At the HSE06+SOC level, the interface of Al0.1875Ga0.8125P0.6875Sb0.3125 with Ge, (110) orientation, at the in-plane lattice constant of Ge (remark: this method failed a lab check: barrier for electrons) shows a conduction-band edge of Ge above that of Al0.1875Ga0.8125P0.6875Sb0.3125 of -0.308 eV. At the DFT-r2SCAN level, BaFe2Ga9 (P6/mmm) (remark: With all its spins parallel, the crystal lies 96 meV per spin above this order in r2SCAN, which is far more than in the model. So its spins don't follow the model, and none of these values can be relied on) shows an antiferromagnetic transition temperature of 198 K, a ΘCW of -33 K, a spin wave (SW) bandwidth WSW of 264 meV and a maximum magnon velocity of 96 km s⁻¹. According to r²SCAN+rVV10 with HSE06 band edges, V on Cu's site in CuAlTe2 (I-42d) has a number of unpaired electrons in the +2 charge state of 2, a number of unpaired electrons in the +1 charge state of 3, a number of unpaired electrons in the 0 charge state of 4 and a number of unpaired electrons in the -1 charge state of 5. According to HSE06+SOC, Ba4BiOSb (No. 107) has a Seebeck coefficient at zero doping and T = 300 K of 3 uV/K. At the r²SCAN with HSE06 band edges level, V_O in ferroelectric strontium bismuth niobate (Wyckoff position 4a (0, 0.3, 0.46)) (remark: further charges may be stable) shows a trap depth Ec − Et (2+/+) of 0.26 eV. According to r²SCAN+U, gillespite II (BaFeO10Si4) (300 K) has a κph of 1.6 W/mK, a κ_lat without phonon-isotope scattering of 1.6 W/mK, a lattice thermal conductivity at a grain size of 100 nm of 1.5 W/mK, a phononic thermal diffusivity of 0.83 mm²/s and a specific-heat-weighted anharmonic phonon linewidth in percent of frequency of 3.5. At the B3LYP level, α-germanium monotelluride (remark: it relaxed far from the starting structure; from a calculation that gave no moduli) shows an elastic tensor component C11 of 29.0 GPa, an elastic tensor component C12 of 6.1 GPa, an elastic tensor component C13 of 0.1 GPa, an elastic tensor component C33 of 0.1 GPa, an elastic tensor component C44 of 0.1 GPa and an elastic tensor component C66 of 11.5 GPa. According to DFT-HSE06, Ag_La in a-La40O60 (mean value for the sites sampled) (remark: this method missed its lab check; a learned potential made the glass) has an unrelaxed charge transition level from E_VBM, -1 → 0 in the -1 geometry of 0.16 eV and a vertical trap depth below the conduction band edge for q = -1 → 0 of 4.62 eV. At the r²SCAN shifted to the HSE06 gap level, AgB2Ba2O6 (No. 12) shows a refractive index n (λ = 589 nm) of 3.16. At the r²SCAN+U+rVV10 shifted to the HSE06 gap level, AgBr6KV (No. 5) shows a direct-transition absorption coefficient α(589 nm) of 17 per μm. According to r²SCAN+SOC, Co2GaSc (No. 123) has a MAE per unit volume of -0.33 MJ/m³ and a magnetic anisotropy energy (MAE) of -0.055 meV per magnetic atom. According to r²SCAN+SOC, RhPd6Ag (C2/m) has a Rh orbital magnetic moment (spin quantization axis along b) of 0.136 μ_B, an orbital contribution to the Rh magnetic moment with spins oriented along [−0.54 0 1] of 0.125 μ_B and an orbital contribution to the Ag magnetic moment with spins oriented along [−0.54 0 1] of 0.002 μ_B.